crystal & space group & case & method & remark & result \\
\hline
rhombohedral YOF & R-3m & Pd on Y's site & r2SCAN with HSE06 band edges & - & ZPL (h⁺ capture at q = -2) 4.13 eV; E$_{rel}$ (h⁺ capture at q = -2) 1.48 eV; average phonon energy for hole capture in charge state -2 54 meV; Huang–Rhys factor S (lower bound, hole capture, q = -2) 27.4; ΔE$_b$ (classical, nonradiative hole capture, q = -2) 1.19 eV; full width at half maximum of the emission band at 300 K for hole capture at charge -2 0.75 eV \\
ScAl7N8 & Cm & Li on Sc's site, an ordered alloy & HSE06 & - & ZPL energy for electron capture by the -1 charge state 3.36 eV; E$_{rel}$ (e⁻ capture at q = -1) 0.76 eV; mean energy of the phonons coupled to electron capture by a center of charge -1 75 meV; lower bound to the Huang-Rhys S factor for electron capture at a centre in charge state -1 10.2; classical ΔE$_b$ for nonradiative electron capture at charge -1 2.20 eV; luminescence peak if a centre of charge -1 captures an electron radiatively 2.59 eV \\
ordered Mg$_{0.75}$Cd$_{0.25}$Te & P-43m & Sn$_\text{Mg}$ center, alloy with ordered site occupancies & DD-RSH-CAM & - & ZPL energy for electron capture by the +1 charge state 1.73 eV; E$_{rel}$ (e⁻ capture at q = +1) 0.38 eV; mean energy of the phonons coupled to electron capture by a center of charge +1 19 meV; lower bound to the Huang-Rhys S factor for electron capture at a centre in charge state +1 19.4; classical ΔE$_b$ for nonradiative electron capture at charge +1 1.22 eV; luminescence peak if a centre of charge +1 captures an electron radiatively 1.36 eV \\
ordered Mg$_{0.5}$Zn$_{0.5}$O & Pmc2$_1$ & Co$_\text{i}$ center, alloy with ordered site occupancies & DD-RSH-CAM & a lower state may be missing; this method missed its lab check on levels & ZPL energy for electron capture by the +3 charge state 4.73 eV; E$_{rel}$ (e⁻ capture at q = +3) 1.18 eV; luminescence peak if a centre of charge +3 captures an electron radiatively 3.55 eV; FWHM at 300 K of the luminescence from electron capture by a centre of charge +3 0.73 eV \\